Q: What does r²SCAN give for ordered Cs0.75Rb0.25Te (Pm, #6)?
A: The average distance between Cs and its 11 nearest neighbours is 3.975 Å and the average distance between Rb and its 11 nearest neighbours is 3.937 Å.